Crystal  Symmetry  Functional  Magnetocrystalline anisotropy coefficient [MJ/m³]  Magnetic anisotropy energy (MAE) [meV per magnetic atom]
YFeAl  Amm2  r2SCAN + SOC  0.010  0.0036
YSc2Fe  P4/mmm, No. 123  r2SCAN + SOC  -0.019  -0.011